CoF2 [Pa-3], spins up-up-down-down by PBEsol => magnetic moment 0.00 μB/atom
ordered Sb2Se0.5S0.5 [P-3m1, #164] by LDA => density of states within about 0.4 eV of the Fermi energy 0.499 states/eV per atom